Q: What does r2SCAN+U+rVV10 give for Mn(O2)(SO4)·7H2O in P-1?
A: The shear elastic modulus is 11 GPa and the elastic modulus is 30 GPa.

Q: What does r2SCAN give for Fe3Ga3Ge4 in Im-3m?
A: The shear elastic modulus is 60 GPa and the elastic modulus is 149 GPa.